ZrGa3 [I4/mmm], (112) surface | DFT-r2SCAN | E<sub>surf</sub>: 1.3 J m⁻²